DFT results

MACE-MPA-0 (machine-learned potential) run on Ni2CuZn3 in P4/mmm, (110) surface, 7.6 Å film finished: surface energy = 1.37 J/m²
GGA-PBE run on D011 nickel trialuminide, point defect Ga_Al (9-fold site), 8.33% Ga doping finished: lattice constant a = 6.593 Å, lattice constant b = 7.417 Å, lattice constant c = 4.832 Å, mean distance from the doped site to its 9 nearest neighbours = 2.742 Å, change in volume per atom = 0.302 %
GGA-PBE run on (110) TiNbCN surface in P4/mmm, t_film = 8.7 Å finished: work function = 3.29 eV
GGA-PBEsol run on ScTaC2 in R-3m, point defect Ti_Ta, 1 in every 7 substituted finished: density of states within about 0.4 eV of the Fermi level = 0.181 states/eV per atom